Calculated properties

amorphous InGaZnO4 of low density (5.53 g/cm³), O atom (bonded to 1 In, 2 Ga and 1 Zn; 2.48 Å from the defect) at interstitial H (charge +1; as a hydroxyl; nearest metals Zn at 2.4 Å, Ga at 2.7 Å, Zn at 2.8 Å, Ga at 2.8 Å and Zn at 2.9 Å) | LAK on r2SCAN geometries (remark: such values missed their lab check; a learned potential made the glass) | ¹⁷O QCC (C_Q): -2.27 MHz
NiCp(NO) adsorbed on Ni/Si-terminated NiSi(111) precovered with 4.3 I per nm², slab area 1.16 × 10⁻¹⁴ cm² per cell | r2SCAN+rVV10//rev-vdW-DF2 (remark: the same calculation in rev-vdW-DF2 missed its lab check on clean surfaces; the layer rearranges into a higher form than its reference, and a lower one may exist) | energy of adsorption (negative = exothermic): -2.40 eV | adsorption energy difference from the bare surface (positive if weaker): 0.87 eV
baddeleyite (zirconium dioxide), Ni at the Zr position, charge 0, spin 1, about C1 symmetry, nucleus: O with 1 Ni at 1.87 Å and 2 Zr at 2.06 to 2.14 Å, 1.87 Å from the atom with the most spin | PBEsol on HSE06 geometries (remark: a lower, rearranged state exists; not a gapped ground state in this method) | isotropic hyperfine parameter a for ¹⁷O: -5.00 MHz | ¹⁷O dipolar hyperfine coupling T (A∥ = a_iso + 2T): -1.09 MHz | CQ(¹⁷O): -5.88 MHz | spin density integrated over the atom's Voronoi cell: 0.010 electrons
amorphous In-Zn oxide (In:Zn = 1:1), O atom (bonded to 2 In and 2 Zn; 3.18 Å from the defect) at interstitial H (charge -1; as H on metal; nearest metals Zn at 1.6 Å, Zn at 1.7 Å, In at 3.3 Å, Zn at 3.5 Å and In at 3.6 Å) | HSE06 on r2SCAN geometries (remark: such values missed their lab check; a learned potential made the glass; usually not the lowest form at this charge) | ¹⁷O QCC (C_Q): 1.36 MHz
a-GaZnO (Ga:Zn = 1:2), Zn atom (bonded to 4 O; 2.31 Å from the defect) at interstitial H (charge +1; as a hydroxyl; nearest metals Zn at 2.3 Å, Zn at 2.5 Å, Ga at 2.6 Å, Zn at 2.8 Å and Ga at 2.9 Å) | HSE06 on r2SCAN geometries (remark: such values missed their lab check; a learned potential made the glass; includes a lasting rearrangement of the glass; the sign means little, as η is near 1) | ⁶⁷Zn NMR quadrupolar coupling parameter C_Q: -19.1 MHz
Si(100)-(2×1), with one H on each dimer atom, one impact of a neutral 25 eV He atom, incident along the normal, aimed at a point 0.1 Å from the highest Si atom, on a line that passes 0.58 Å from H 1.4 Å above the top and 0.10 Å from Si at the top, slab at 0 K | r2SCAN+rVV10 on r2SCAN geometries (remark: not checked against measurements; a longer run might end differently; one trajectory, not a mean) | net impact-induced energy change after slab relaxation, counting departed species at rest and taking the unimpacted slab plus free projectile as zero: 3.50 eV
Si_Al near the a-Al2O3/a-SiO2 interface, layer: amorphous Al2O3, distance from interface 2: 1.0 Å, bonded atoms: 4 O | DFT-HSE06 (remark: one site in one model; one charge is only metastable; the glass itself may hold the carrier; this method missed its lab check; includes rebonding) | optical (vertical) transition level ε_opt(0→+1) with respect to the valence band maximum of amorphous Al2O3: 2.73 eV | Franck-Condon shift in the final state of the 0 → +1 charge transition: 3.10 eV | ΔQ between the relaxed geometries of charge states +1 and 0: 10.5 amu^½ Å
aqueous [TeO2(C2H4NO2)2(OH)]⁻, octahedral, singlet, ligand bound by 2 amine N and 1 carboxyl O; ligand, in any protonation state: glycinate | B3LYP-D4/C-PCM with 12 explicit outer waters | average Te–O(carboxyl) bond length: 2.129 Å | mean length of the Te–N bonds to the ligand's amine donors: 2.233 Å | mean distance from tellurium to its oxo oxygen atoms: 1.869 Å | average Te–OH bond length: 1.956 Å | number of hydrogen bonds donated to outer-sphere water molecules: 4 | no. of H-bonds accepted from outer H₂O: 8
RuCl(CO)2 adsorbed on Al/Ru-terminated RuAl(110) | rev-vdW-DF2 | minimum bond length from adsorbed-species ruthenium to surface aluminum: 2.51 Å | shortest bond from adsorbate Ru to surface Ru: 2.72 Å | minimum bond length from adsorbed-species carbon to surface ruthenium: 2.07 Å | minimum bond length from adsorbed-species carbon to surface aluminum: 2.32 Å | minimum bond length from adsorbed-species oxygen to surface ruthenium: 2.35 Å | minimum bond length from adsorbed-species chlorine to surface ruthenium: 2.44 Å
θ-Al2O3 [C2/m], N on O's site next to N on O's site, charge -1, spin 1/2, on the O site with 3 Al at a mean 1.79 Å and the O site with 3 Al at a mean 1.79 Å, about C2h symmetry, nucleus: O with 4 Al at 1.80 to 2.05 Å, 2.79 Å from the atom with the most spin, mean of 4 alike | DFT-HSE06 (remark: this charge is never the stable one) | isotropic hyperfine parameter a for ¹⁷O: 3.97 MHz | ¹⁷O dipolar hyperfine coupling T (A∥ = a_iso + 2T): -0.14 MHz | CQ(¹⁷O): 1.19 MHz | η_EFG: 0.66 | spin density integrated over the atom's Voronoi cell: -0.003 electrons | l = 1 component of the spin population in the atom's PAW sphere: -0.001 electrons
bare TiN(100) surface, C atom (in C4H10O3P; bonded to 2 H and 2 C; one of 2 alike) of reacted BuPO3H2 (split into C4H10O3P (on Ti) and H (on Ti)), adsorbate coverage of 0.56 per nm² | r2SCAN on r2SCAN+rVV10 geometries (remark: other products may be lower) | Bader effective charge of carbon in the ground state: 0.07 e | highest minus lowest initial-state C 1s core-level shift (CLS) among like atoms: 0.30 eV
reaction Rh(CH2CHCHCH2)(Cp)* → Rh(CH2CHCHCH2)* + (Cp)* on Rh(111) precovered with 7.6 CO per nm², slab area 1.57 × 10⁻¹⁴ cm² per cell | harmonic transition-state theory on r2SCAN+rVV10//rev-vdW-DF2 (remark: the same calculation in rev-vdW-DF2 missed its lab check on clean surfaces' barriers; the slab's lower magnetic state isn't used; may be too fast, as any rise to the separated fragments isn't counted) | log₁₀ of the reaction probability per gas-surface collision at 300 °C, without blocking by the layer: 0.0